First-principles data

Formula  Space group  Functional  Result
RbFeNpN₃  P1̄  r2SCAN shifted to the HSE06 gap  long-wavelength refractive index 2.77; ion-clamped dielectric constant 7.68; optical constant n at 589 nm 3.13; zero-frequency electronic birefringence Δn(0) 1.324; birefringence at a wavelength of 589 nm 2.972; energy at which direct absorption first reaches 1 per micrometre 1.68 eV
C6H20CuMnO16  P-1  r2SCAN+U+rVV10 shifted to the HSE06 gap  long-wavelength refractive index 1.57; ion-clamped dielectric constant 2.46; optical constant n at 589 nm 1.58; zero-frequency electronic birefringence Δn(0) 0.168; birefringence at a wavelength of 589 nm 0.181; Abbe number 54
Bi₃SeBr₇  P3m1  r2SCAN shifted to the HSE06 gap + SOC  long-wavelength refractive index 2.55; ion-clamped dielectric constant 6.51; optical constant n at 589 nm 2.98; zero-frequency electronic birefringence Δn(0) 0.120; birefringence at a wavelength of 589 nm 0.263; energy at which direct absorption first reaches 1 per micrometre 2.28 eV
Cu3(SeO3)2Br2  C2/m  r2SCAN+rVV10 shifted to the HSE06 gap  long-wavelength refractive index 2.12; ion-clamped dielectric constant 4.48; optical constant n at 589 nm 2.26; zero-frequency electronic birefringence Δn(0) 0.406; birefringence at a wavelength of 589 nm 0.557; Abbe number 7.7
C13H13FN2OS  P-1  r2SCAN+rVV10 shifted to the HSE06 gap  long-wavelength refractive index 1.77; ion-clamped dielectric constant 3.14; optical constant n at 589 nm 1.84; zero-frequency electronic birefringence Δn(0) 0.295; birefringence at a wavelength of 589 nm 0.384; Abbe number 13
SrPb₂I₆  C2/m  r2SCAN shifted to the HSE06 gap + SOC  long-wavelength refractive index 2.32; ion-clamped dielectric constant 5.37; optical constant n at 589 nm 2.54; zero-frequency electronic birefringence Δn(0) 0.074; birefringence at a wavelength of 589 nm 0.137; energy at which direct absorption first reaches 1 per micrometre 2.67 eV
MnTiGeO6  P42nm  r2SCAN+U shifted to the HSE06 gap  long-wavelength refractive index 2.39; ion-clamped dielectric constant 5.73; optical constant n at 589 nm 2.52; zero-frequency electronic birefringence Δn(0) 0.157; birefringence at a wavelength of 589 nm 0.162; energy at which direct absorption first reaches 1 per micrometre 3.09 eV
Na₃Sr₂MoO₆  C2/m  r2SCAN+U shifted to the HSE06 gap  long-wavelength refractive index 1.95; ion-clamped dielectric constant 3.81; optical constant n at 589 nm 2.01; zero-frequency electronic birefringence Δn(0) 0.085; birefringence at a wavelength of 589 nm 0.070; energy at which direct absorption first reaches 1 per micrometre 3.28 eV
CuCoBr₄  I4̄  r2SCAN+U+rVV10 shifted to the HSE06 gap  long-wavelength refractive index 2.05; ion-clamped dielectric constant 4.21; optical constant n at 589 nm 2.35; zero-frequency electronic birefringence Δn(0) 0.192; birefringence at a wavelength of 589 nm 0.356; energy at which direct absorption first reaches 1 per micrometre 1.93 eV
CaCoRuO₆  P312  r2SCAN+U shifted to the HSE06 gap  long-wavelength refractive index 3.11; ion-clamped dielectric constant 9.65; optical constant n at 589 nm 3.27; zero-frequency electronic birefringence Δn(0) 0.609; birefringence at a wavelength of 589 nm 1.578; energy at which direct absorption first reaches 1 per micrometre 1.32 eV
K₃Ti₂Br₉  P2₁  r2SCAN+U+rVV10 shifted to the HSE06 gap  long-wavelength refractive index 1.87; ion-clamped dielectric constant 3.51; optical constant n at 589 nm 1.95; zero-frequency electronic birefringence Δn(0) 0.025; birefringence at a wavelength of 589 nm 0.037; energy at which direct absorption first reaches 1 per micrometre 2.65 eV
YScN2  P4/mmm  r2SCAN shifted to the HSE06 gap  long-wavelength refractive index 2.99; ion-clamped dielectric constant 8.95; optical constant n at 589 nm 3.24; zero-frequency electronic birefringence Δn(0) 0.050; birefringence at a wavelength of 589 nm 0.178; energy at which direct absorption first reaches 1 per micrometre 1.30 eV